DFT results

## w-AlN, point defect C_N, net spin 2 μB at charge +1 and 1 μB at charge 0
DFT (r2SCAN) results
remark: such barriers missed their lab check, and real ones can be far lower
classical capture barrier from the configuration-coordinate curves (hole capture at charge 0): 0.05 eV

## a 4-atom Ru cluster on Si(111), with one CH3 on each top Si atom, lowest form found, unreacted with the surface
DFT (PBEsol) results
remark: the same calculation in r2SCAN+rVV10 missed its lab check
energy per atom relative to the bulk metal: 3.89 eV
binding energy per atom against free atoms (positive if bound): 3.88 eV

## rutile-structured TiO2, (110) film strained 50% of the way to the lattice of RhO2, space group Cmm2, the ideal rutile cell's axes a ≤ b
DFT (PBEsol) results
remark: not checked against measurements; functionals disagree on how polar it is; the cell is polar, so this may be a frozen ferroelectric's response; undoped rutile TiO2 comes out much too soft
ionic polarization from formal charges: 19.8 μC/cm²

## Ba-doped 180° (010) domain wall (Ba on the Hf site) in the polar orthorhombic Pca2_1 phase of Hf0.5Zr0.5O2, with the tetragonal pattern reversed and the polar layers in register, which is locally Pbca, cations ordered in planes that alternate along c, charge -2, defect at (0, 0, 0) of the non-polar parent's cell, one defect per 53 Å² of wall
r²SCAN on r²SCAN+rVV10 geometries results
remark: not checked against measurements; uncorrected for its images' field, which can attract the wall
binding energy to the wall (positive if they attract): 0.172 eV
size of its energy difference between the two domains: 0.000 eV

## MgO (space group Fm-3m), N on O's site next to interstitial H, charge 0, atom: Mg with 1 H at 1.86 Å, 5 O at 2.02 to 2.16 Å and 1 N at 2.21 Å, 1.9 Å from the defect
HSE06 ΔSCF on r²SCAN geometries results
remark: such values missed their lab check, which had only other elements; the frozen core may make Mg's shifts 10 to 20% too large
core-level Mg 2p binding-energy shift (relative to the perfect crystal): -0.01 eV

## NaCl-type SnAs
r²SCAN + Boltzmann transport with electron-phonon scattering results
remark: this method missed its lab check; the phonons aren't converged
phonon-limited resistivity at 295 K: 9.48 μΩ cm
electron mean free path at 295 K, as ρλ over the phonon-limited resistivity: 10.2 nm

## C (space group Fd-3m), point defect S_C, charge +1, 1 unpaired electron, no free-carrier scattering, 1e20 defects/cm³
HSE06 (partly with r²SCAN force constants) + T-matrix and Boltzmann transport results
remark: the same calculation in r2SCAN missed its lab check on dopants that give free carriers; leaves out scattering by the defect's spin or reorientation; from a small supercell, whose images affect the defect strongly; the force constants are rough
lattice thermal conductivity at 300 K (free paths limited by boundaries to 20 nm): 60.3 W/(m K)
lattice thermal conductivity at 300 K (free paths limited by boundaries to 100 nm): 152 W/(m K)
lattice thermal conductivity at 300 K (free paths limited by boundaries to 1000 nm): 300 W/(m K)

## Cu (space group Fm-3m), point defect Cr_Cu
DFT (PBEsol) results
local magnetic moment of the Cr defect atom along the cell's: 2.98 μB

## reaction Ru(Me-amd)* + H* → Ru* + HMe-amd* on Ru(10-11), HMe-amd: N,N'-dimethylacetamidine, Me-amd: N,N'-dimethylacetamidinate
harmonic transition-state theory on rev-vdW-DF2 results
remark: this method missed its lab check on barriers; the saddle is only one stage's, and another may be higher; DFT didn't follow the whole path
log10 of the forward rate constant in s⁻¹ (200 °C, per site at unit coverages): -4.1
log10 of the forward rate constant in s⁻¹ (300 °C, per site at unit coverages): -1.1
log10 of the forward rate constant in s⁻¹ (400 °C, per site at unit coverages): 1.1
log10 of the backward rate constant in s⁻¹ (300 °C, per site at unit coverages): 1.6

## amorphous InGaZnO4 of low density (5.24 g/cm³), In atom (neighbours O at 2.09, 2.10, 2.15, 2.28, 2.34 and 2.40 Å; nearest metal Zn at 3.17 Å; 2.78 Å from the defect) at interstitial H (charge +1; as a hydroxyl; nearest metals Zn at 2.5 Å, Zn at 2.5 Å, In at 2.8 Å, In at 2.8 Å and Ga at 2.9 Å)
DFT (r2SCAN) results
remark: such values missed their lab check, which had only other elements; a learned potential made the glass; includes a lasting rearrangement of the glass
quadrupole coupling C_Q of ¹¹⁵In: -242 MHz
field-gradient asymmetry η: 0.86

## pristine TiN(100), O atom (bonded to C, and to Ti of the surface) of intact adsorbed HCOOH, coverage 0.86 per nm²
r²SCAN on r²SCAN+rVV10 geometries results
remark: at best metastable, as a reacted form is lower
Bader charge of O (ground state): -1.24 e
Bader charge of O (with the core hole, counting its charge): -0.77 e
adsorbate's gain of Bader electrons with the core hole (which overstates the charge transfer): 0.78

## gaseous Al(acac)2, name: bis(acetylacetonato)aluminium
binary-encounter-Bethe (BEB) theory on Hartree-Fock orbitals with an ωB97M-V threshold results
remark: not checked against measurements
total electron-impact ionization cross section at 8 eV: 0.875 Å²
total electron-impact ionization cross section at 10 eV: 1.37 Å²
total electron-impact ionization cross section at 12 eV: 2.19 Å²
total electron-impact ionization cross section at 15 eV: 4.07 Å²
total electron-impact ionization cross section at 20 eV: 9.62 Å²
total electron-impact ionization cross section at 30 eV: 19.0 Å²

## reaction of adsorbed MoCl5 with adsorbed B to give adsorbed MoCl4 and adsorbed BCl on Mo(110) pre-covered with 23.2 B atoms per nm², 1.12 nm² cell
harmonic transition-state theory on r²SCAN+rVV10//rev-vdW-DF2 results
remark: the same calculation in rev-vdW-DF2 missed its lab check on clean surfaces' barriers; an adsorbed state may be short-lived; the barrier may be too low, as DFT didn't follow the whole path; DFT didn't follow the whole path
log10 of the backward rate constant in s⁻¹ (300 °C, per site at unit coverages): -14.2

## loss of one O atom from adsorbed O3 to the Ir(111) surface, leaving O2* and O*, at an oxygen precoverage of 5.8 atoms per nm², 1.03 nm² cell
RPBE//rev-vdW-DF2 results
remark: no saddle was found on the path
energy of the proposed path's top above the separately adsorbed products: 1.60 eV
energy of the proposed path's top relative to the gas-phase reactant: -1.47 eV

## interstitial H in amorphous In-Zn oxide (In:Zn = 1:5), 150-atom sample no. 4
DD-PBE0 results
remark: a learned potential made the glass; the activation energy is too high, to judge by measurements
long-range migration barrier from the deepest site (charge +1): 1.13 eV

## surface-bound BN on silicon-terminated NbSi2(10-12)
RPBE//rev-vdW-DF2 results
remark: the same calculation in rev-vdW-DF2 missed its lab check
formation energy (against BH3(g), NH3(g) and H2(g)): -0.85 eV

## Y2Ni12As7 (space group P-6), r2SCAN structure
LAK results
mean Fermi velocity: 2.28 ×10⁵ m/s

## BPSG with an atomic ratio B:P:Si = 3:2:14 (modeled as Si28B6P4O75), reaction B-O + H2O → B-OH + H-O of one molecule with one B-O bond, at one 1.36 Å bond picked for a low product, with the attacked B bonded to 3 O, and the leaving O to 1 B and 1 Si at an angle of 149° to the bond, with the molecule beside it, before it reacts
r²SCAN+rVV10 results
remark: the glass is a bond-switching model
distance from the attacked B to the leaving O: 1.37 Å
distance from the attacked B to the molecule's O: 2.88 Å
distance from the molecule's O to the transferred H: 0.97 Å
distance from the leaving O to the transferred H: 4.37 Å

## W2C (space group P-31m), Ru on C's site, the lowest of the inequivalent sites
PBEsol on r²SCAN geometries results
remark: not checked against measurements
solution energy (against bulk Ru and diamond): 4.79 eV

## gas-phase reaction SbH2(SMe) → SbH2 + SMe
a collision-limit estimate on r²SCAN-D4//PBE0-D3(BJ) results
remark: not checked against measurements
log10 of an upper bound on the high-pressure rate constant in s⁻¹ (200 °C): -6.8
log10 of an upper bound on the high-pressure rate constant in s⁻¹ (300 °C): -2.6
log10 of an upper bound on the high-pressure rate constant in s⁻¹ (400 °C): 0.4

## gas-phase dissociation PH2(OSiMe3) → PH2 + OSiMe3
r²SCAN-D4//ωB97X-D3(BJ) results
remark: not checked against measurements
bond dissociation energy at 0 K: 3.66 eV

## Si DB with N_2O backbonding near the Si4O5N2/Si(001) interface, 1.9 Å into the amorphous Si4O5N2 from interface 1, total charge +1, reaction: Si-H + H on an anion → bare Si + H2
HSE06 + transition-state theory with a kT/h prefactor results
remark: one path at one site in one model; the bonds that change differ from those named; not checked against measurements
log10 of the zero-point-corrected reverse rate per second (at 125 °C): -1.7
log10 of the zero-point-corrected reverse rate per second (at 400 °C): 4.5

## LiPdIn2 (space group Fm-3m), (110) top surface, current in that plane and perpendicular to [1-10], single crystal with fully diffuse surfaces
r²SCAN + a Boltzmann size-effect model results
remark: not checked against measurements; its bulk resistivity comes from a calculation that missed its lab check
thin-film resistivity at 295 K (5 nm thick): 18.6 μΩ cm
thin-film resistivity at 295 K (10 nm thick): 14.3 μΩ cm
thin-film resistivity at 295 K (20 nm thick): 11.9 μΩ cm

## gas-phase dissociative ionization e⁻ + ReO3Me → ReO3 + CH3⁺ + 2 e⁻
ωB97M-V//ωB97X-D3(BJ) results
remark: not checked against measurements
thermochemical threshold energy at 0 K: 13.18 eV

## the gas-phase dissociative ionization e⁻ + CrO2Cl → CrO2 + Cl⁺ + 2 e⁻
B2GP-PLYP-D3(BJ)//ωB97X-D3(BJ) results
remark: not checked against measurements; the double hybrid and the other functionals disagree; spin-contaminated
thermochemical threshold energy at 0 K: 14.96 eV

## V_O near the a-Al2O3/bixbyite-In2O3(001) interface, 1.9 Å into the amorphous Al2O3 from interface 2, at a site bonded to 3 Al
HISS results
remark: one site in one model; one charge is only metastable; a lower structure may be missing; the same calculation in HSE06 missed its lab check
transition level above valence band of bixbyite In2O3 (+2/+1): 5.84 eV
transition level above valence band of bixbyite In2O3 (+2/0): 5.22 eV

## GaSb (gallium antimonide) (space group F-43m), APB on (110)
PBEsol on r²SCAN geometries results
remark: not checked against measurements
fault energy: 172 mJ/m²

## aqueous cleavage of the Si-Si bond of SiH-Si under the dimer of a nine-atom cage cut from Si(100) and capped with H (a cluster model of silicon) by water, 3 further explicit waters, in pure water, an alternative to the lowest path found, associative path
LC-ωPBE-D3(BJ)/SMD//B3LYP-D4 results
remark: this method missed its lab check; the vibrations don't confirm a saddle
Gibbs energy barrier at 25 °C (largest rise from the reactants or any minimum reached first): 141.1 kJ/mol

## zinc-blende AlP (space group F-43m), Sb on Al's site
r²SCAN with HSE06 band edges results
transition level above valence band (+2/+1): 1.21 eV
transition level below conduction band (+2/+1): 1.07 eV
transition level above valence band (+1/0): 1.73 eV
transition level below conduction band (+1/0): 0.55 eV

## elementary step Rh(CH3)(CO)2* + H* → Rh(CO)2* + CH4* on Rh(211)
harmonic transition-state theory on r²SCAN+rVV10//rev-vdW-DF2 results
remark: the same calculation in rev-vdW-DF2 missed its lab check on barriers; the slab's lower magnetic state isn't used
log10 of the forward rate constant in s⁻¹ (200 °C, per site at unit coverages): 3.7
log10 of the forward rate constant in s⁻¹ (300 °C, per site at unit coverages): 5.4
log10 of the forward rate constant in s⁻¹ (400 °C, per site at unit coverages): 6.6
log10 of the backward rate constant in s⁻¹ (300 °C, per site at unit coverages): 5.5

## reaction 0.7234 W(s) + O2(g) → 0.04255 W17O47(s)
rev-vdW-DF2 results
remark: not checked against measurements
electronic reaction energy: -6.19 eV
reaction free energy with each gas at 1 bar (200 °C): -5.28 eV
reaction free energy with each gas at 1 bar (300 °C): -5.10 eV
reaction free energy with each gas at 1 bar (400 °C): -4.92 eV

## gaseous SeMe2⁺, doublet, cation of: dimethylselenium
ωB97X-D3(BJ) results
Hirshfeld charge on the Se atom: 0.56 e
Hirshfeld charge on each methyl ligand: 0.22 e
Hirshfeld spin population on the Se atom: 0.85
Hirshfeld spin population on each methyl ligand: 0.08